MS-B86bl run on L12 TiIr3, at 8 GPa finished: density of states within about 0.2 eV of the Fermi level = 0.635 states/eV per atom, mean Fermi velocity = 5.003 10⁵ m/s
PET-OMat-S (machine-learned potential) run on Sc3Ag3CrSe8 in R-3m finished: formation energy = -0.90 eV/atom
r²SCAN run on ordered GaSb0.5P0.5As in P3m1, on the lattice of Ga2AlPAs2 finished: mean distance to the nearest neighbour = 2.382 Å, mean distance from the Sb site to its 4 nearest neighbours = 2.621 Å
MACE-MPA-0 (machine-learned potential) run on ordered Ca3Mo0.5W1.5O9 in R3 finished: lowest optical phonon at the zone centre (negative if imaginary) = 58.40 cm⁻¹